DFT results

With DFT (PBEsol), we obtain for the band of the C-H stretch of CH3 bonded to N (the higher in wavenumber of 2 such; 2 modes per cell) at the reacting site after the step SiMe3(NMe2) → SiMe3* + NMe2* on pristine Mo(110) (1.1 nm² cell) (remark: such values missed their lab check in r2SCAN+rVV10; the product may have lower forms) a harmonic wavenumber (intensity-weighted mean) of 2891 cm-1.

With RPBE at r2SCAN's lattice, we obtain for a vacancy–boron defect pair (V(Ga)–B(Ga)) in gallium nitride (GaN) (charge -1, C1 symmetry, local vibrational mode: the 3rd highest of 6 found about its light atoms, in a phonon gap) (remark: its lab check passed, but had no case like this) a harmonic wavenumber of 475 cm-1.

Calculations on the band of the Hf-O stretch of OH bonded to two Hf (one mode per cell) at the reacting site before the step O-H* + O-HfCl3* → (O)2HfCl2* + HCl (earlier: HfCl4 binds at O-H and loses Cl as HCl) on a-HfO2 surface at a coverage of 6.7 OH/nm² (1.2 nm² cell) with r2SCAN+rVV10 (remark: such values missed their lab check in r2SCAN+rVV10; one small patch, and a learned potential made the glass; less sure, as it couples to atoms that were held) yield a harmonic wavenumber of 542 cm-1 and a harmonic wavenumber with D in place of H of 501 cm-1.

Calculations on the band of the antisymmetric N-H stretch of weakly hydrogen-bonded NH2 bonded to Hf and Si (the lower in wavenumber of 2 such; one mode per cell) at the reacting site after the step N-HfCl2(NH2)* + NH3 → N-HfCl(NH2)2* + HCl (earlier: HfCl4 binds at N-H and loses Cl as HCl, then NH3 replaces the grafted group's Cl with NH2, releasing HCl) on β-Si3N4(0001) functionalized with NH2 at 6.0/nm² and NH at 6.0/nm² (1.5 nm² cell) with r2SCAN+rVV10 (remark: such values missed their lab check in r2SCAN+rVV10; the product may have lower forms) yield a harmonic wavenumber of 3522 cm-1 and a harmonic wavenumber with D in place of H of 2586 cm-1.

Calculations on the band of the bend of OH bonded to two Zr (mixed with the antisymmetric Zr-O stretch of OH bonded to two Zr; the 3rd highest in wavenumber of 4 such; 4 modes per cell) on OH-terminated monoclinic ZrO2(001) (7.5 bridging OH nm⁻²) (1.1 nm² cell) with rev-vdW-DF2 (remark: such values missed their lab check in r2SCAN+rVV10; less sure, as it couples to atoms that were held) yield a harmonic wavenumber (intensity-weighted mean) of 579 cm-1.

Calculations on the band of the antisymmetric C-H stretch of CH2 bonded to two C (mixed with the antisymmetric C-H stretch of CH2 bonded to C and Si; antisymmetric C-H stretch of CH3 bonded to C; one mode per cell) at the reacting site after the step O-H* + O-Si(nPr)Cl2* → (O)2Si(nPr)Cl* + HCl (earlier: Si(nPr)Cl3 binds at O-H and loses Cl as HCl) on amorphous SiO2 with 4.1 OH per nm² (1.5 nm² cell) with DFT (PBEsol) (remark: such values missed their lab check in r2SCAN+rVV10; one small patch, and a learned potential made the glass; the product may have lower forms) yield a harmonic wavenumber of 2995 cm-1.

Calculations on the band of the rock of SiH2 bonded to C and Ge (mixed with the rock of CH3 bonded to Si; one mode per cell) at the reacting site after the step SiH3CH3(g) → SiH2CH3* + H* (at two bonded surface atoms (bare Ge and bare Ge)) on otherwise hydrogen-covered silicon (110) face (1.3 nm² cell) with rev-vdW-DF2 (remark: the product may have lower forms) yield a harmonic wavenumber of 440 cm-1.

Calculations on the band of the rock of SiH3 bonded to Ge (2 modes per cell) at the reacting site after the step SiH4(g) → SiH3* + H* (at the two atoms of one dimer (bare Ge and bare Ge)) on Ge(001)-(2×1) surface terminated with chlorine except at the reaction site (2.6 nm² cell) with DFT (PBEsol) (remark: the product may have lower forms) yield a harmonic wavenumber (intensity-weighted mean) of 477 cm-1.

With PBEsol at r2SCAN's lattice, we obtain for interstitial O next to interstitial O in bixbyite In2O3 (Ia-3) (charge -2, C1 symmetry, local vibrational mode: the highest of 5, mainly a stretch of O-O) (remark: its lab check passed, but had no case like this) a harmonic wavenumber (80-site cell, one k-point) of 890 cm-1.

Calculations on the band of the C-H stretch of CH bonded to two C and Ru (the lower in wavenumber of 2 such; one mode per cell) at the reacting site after the step Ru(EtCp)2 → C14H17Ru* + H* (Ru(EtCp)2 dissociates at a C-H bond of an ethyl's CH3) on bare Ir(111) (1.0 nm² cell) with r2SCAN+rVV10 (remark: such values missed their lab check in r2SCAN+rVV10; the product may have lower forms) yield a harmonic wavenumber of 3158 cm-1, an anharmonic wavenumber (Morse estimate) of 3024 cm-1 and a harmonic wavenumber with D in place of H of 2337 cm-1.

Calculations on a vacancy–silicon defect pair (V(O)–Si(Y)) in cubic yttrium oxide (charge +2, C1 symmetry, local vibrational mode: the highest of 4) with RPBE at r2SCAN's lattice (remark: its lab check passed, but had no case like this) yield a harmonic wavenumber of 767 cm-1.

With DFT (r2SCAN), we obtain for O on P's site next to O on P's site in zinc-blende GaP (F-43m) (charge +2, C2v symmetry, local vibrational mode: the highest of 6 found about its light atoms, shared by the defect's O and O) a harmonic wavenumber of 459 cm-1, a harmonic wavenumber (64-site cell, one k-point) of 462 cm-1 and a harmonic wavenumber (¹⁸O in place of ¹⁶O at both of the defect's O) of 436 cm-1.

Calculations on an yttrium–aluminum defect pair (Y(La)–Al(La)) in hexagonal lanthanum oxide (No. 164) (charge 0, C1 but nearly Cs symmetry, local vibrational mode: the 2nd highest of 4, mostly of atoms other than the defect's Al) with DFT (r2SCAN) (remark: its lab check passed, but had no case like this) yield a harmonic wavenumber of 680 cm-1 and a harmonic wavenumber (¹⁸O in place of ¹⁶O at an O 1.80 Å from the defect's Al) of 660 cm-1.

Calculations on a loss peak (mostly the C-H stretch of CH3 bonded to N; the 3rd highest in wavenumber of 3 such) in the infrared difference spectrum (after less before, reacting groups only, field normal to the surface, 20 cm-1 line width) of the step NMe2* → NMe* + CH3* (earlier: NMe2 is adsorbed alone) on pristine Ru(0001) (1.0 nm² cell) with r2SCAN+rVV10 (remark: such values missed their lab check in r2SCAN+rVV10; the product may have lower forms) yield a harmonic wavenumber of 2775 cm-1.

With HSE06 at r2SCAN's lattice, we obtain for an oxygen–beryllium defect pair (O(P)–Be(In)) in indium phosphide (InP) (charge 0, C3v symmetry, local vibrational mode: the 2nd highest of 8, 2-fold degenerate) a harmonic wavenumber (64-site cell, one k-point) of 412 cm-1.

Calculations on a lithium–aluminum defect pair (Li(Zn)–Al(Zn)) in zinc oxide (ZnO) (charge 0, Cs symmetry, local vibrational mode: the highest of 10, mainly a stretch of O-Al) with PBEsol at r2SCAN's lattice (remark: its lab check passed, but had no case like this) yield a harmonic wavenumber of 713 cm-1.

With RPBE at r2SCAN's lattice, we obtain for a silicon interstitial (Si(i)) in 3C-silicon carbide (No. 216) (3C polytype, charge 0, C2v symmetry, local vibrational mode: the highest of 4, mainly a stretch of C-Si) (remark: may lie within the host's longitudinal optical band) a harmonic wavenumber of 1006 cm-1.

With RPBE at r2SCAN's lattice, we obtain for C on Al's site next to Y on Al's site in alpha-Al2O3 (R-3c) (charge +2, C1 symmetry, local vibrational mode: the highest of 3) (remark: its lab check passed, but had no case like this) a harmonic wavenumber of 1409 cm-1.

With rev-vdW-DF2, we obtain for the band of the bend of OH bonded to Ga and In (one mode per cell) at the reacting site before the step O-H* + ZnEt2 → O-ZnEt* + C2H6 on a-InGaZnO4 surface at a coverage of 6.9 OH/nm² (1.2 nm² cell) (remark: such values missed their lab check in r2SCAN+rVV10; one small patch, and a learned potential made the glass) a harmonic wavenumber of 799 cm-1.

Calculations on a nitrogen–zirconium defect pair (N(i)–Zr(Al)) in aluminum nitride (AlN) (charge +1, C1 but nearly Cs symmetry, local vibrational mode: the only one, mainly a stretch of N-N) with DFT (r2SCAN) (remark: the structure changed as it relaxed) yield a harmonic wavenumber of 1307 cm-1, a harmonic wavenumber (¹⁵N in place of ¹⁴N at the defect's N) of 1287 cm-1 and a harmonic wavenumber (¹⁵N in place of ¹⁴N at an N 1.35 Å from the defect's N) of 1285 cm-1.

Calculations on the band of the symmetric stretch of H bonded to B and Si (mixed with the antisymmetric stretch of H bonded to B and Si; one mode per cell) at the reacting site after the step B2H6(g) → BH3* + BH3(g) (at the two atoms of one dimer (bare Si and bare Si)) on Si0.25Ge0.75(001) slab with 2×1 reconstruction and H passivation of the remaining surface sites (2.5 nm² cell) with r2SCAN+rVV10 (remark: the product may have lower forms) yield a harmonic wavenumber of 1715 cm-1 and a harmonic wavenumber with D in place of H of 1234 cm-1.

Calculations on O on S's site next to Se on S's site in 2H-MoS2 (P63/mmc) (2H polytype, at the measured lattice, charge 0, C1 symmetry, local vibrational mode: the 4th highest of 4, mostly of atoms other than the defect's O, in a phonon gap) with DFT (r2SCAN) (remark: its lab check passed, but had no case like this) yield a harmonic wavenumber of 252 cm-1.

Calculations on a vacancy–beryllium defect pair (V(O)–Be(Ga)) in beta-gallium oxide (charge +1, at a 4-fold site of Ga and a 3-fold site of O, Cs symmetry, local vibrational mode: the highest of 2) with HSE06 at r2SCAN's lattice (remark: its lab check passed, but had no case like this) yield a harmonic wavenumber of 942 cm-1.

Calculations on the band of the skeletal bend at C bonded to three C and Ru (the 3rd highest in wavenumber of 3 such; 2 modes per cell) at the reacting site after the step Ru(dmbd)(CO)3 → Ru(dmbd)(CO)2* + CO* (dmbd = 2,3-dimethylbutadiene) on pristine W(110) (1.1 nm² cell) with rev-vdW-DF2 (remark: such values missed their lab check in r2SCAN+rVV10; the product may have lower forms) yield a harmonic wavenumber (intensity-weighted mean) of 430 cm-1.